Calculated properties

When As at the Si position neighboring F at an interstitial site in quartz (silica) (P3221) (charge -1, spin 1/2, about C1 symmetry, nucleus: O with 1 Si at 1.60 Å and 1 As at 1.86 Å, 1.86 Å from the atom with the most spin) is calculated with r²SCAN on HSE06 geometries (remark: this charge is never the stable one; in a test radical the isotropic part was over 25% off the all-electron value), the isotropic ¹⁷O hyperfine constant A_iso is -85.9 MHz and the b(¹⁷O) in A∥ = a + 2b is -22.0 MHz.